Calculated properties

nitrogen-decorated oxygen vacancy close to the a-Al₂O₃/bixbyite-In₂O₃(001) interface, a-Al₂O₃ side of interface 1, d = 5.2 Å by HISS (remark: one site in one model; the passivant doesn't stay bonded at the defect; includes a wider rearrangement of the stack; the same calculation in HSE06 missed its lab check) → ε(+4/+3) relative to the valence band maximum of bixbyite In₂O₃ 1.98 eV